Crystal; Space group; System; Theory; Substitution energy [eV]
LaBiTe; Pnma, orthorhombic; Zr_{La}, 1 in 8; PET-OMat-S (machine-learned potential); 2.5